Simulation summary

KSbTe2 (C2/c) / hybrid DFT (HSE06) / calculated band gap 1.35 eV